DFT results

With r2SCAN on HSE06 geometries, we obtain for a substitutional rhenium impurity at the silicon site in 4H-SiC (4H polytype, charge +2, spin 1/2, on the quasi-cubic site of Si, about C1 symmetry, nucleus: Si with 4 C at 1.87 to 1.94 Å, 3.18 Å from the atom with the most spin) (remark: the isotropic part lacks core polarization) a Si-29 contact hyperfine constant of -31.5 MHz and an anisotropic HF interaction constant b for ²⁹Si (defined by A∥ = a + 2b) of -2.89 MHz. With HSE06, we obtain for platinum at a substitutional site neighboring sodium in an interstitial position in Si (charge 0, spin 1/2, about C1 symmetry, nucleus: Si with 4 Si at 2.33 to 2.36 Å, 3.96 Å from the atom with the most spin) (remark: the ground state is unsure; the isotropic part lacks core polarization) a Si-29 contact hyperfine constant of -20.4 MHz and an anisotropic HF interaction constant b for ²⁹Si (defined by A∥ = a + 2b) of -3.74 MHz. With HSE06, we obtain for a substitutional boron impurity at the silicon site neighboring a silicon antisite on the nitrogen site in beta-Si$_3$N$_4$ [#176] (charge +1, spin 1/2, on the N site with 3 Si at a mean 1.73 Å, about C1 symmetry, nucleus: Si with 4 N at 1.72 to 1.75 Å, 4.04 Å from the atom with the most spin) (remark: the isotropic part lacks core polarization) a Si-29 contact hyperfine constant of -19.9 MHz and an anisotropic HF interaction constant b for ²⁹Si (defined by A∥ = a + 2b) of -2.08 MHz. Calculations on Zr on Si's site next to interstitial O in α-quartz SiO2 [P3221] (charge -1, spin 1/2, about C1 symmetry, nucleus: Si with 5 O at 1.66 to 1.79 Å, 1.79 Å from the atom with the most spin) with PBEsol on HSE06 geometries (remark: the isotropic part lacks core polarization) yield a Si-29 contact hyperfine constant of 31.1 MHz and an anisotropic HF interaction constant b for ²⁹Si (defined by A∥ = a + 2b) of -0.94 MHz.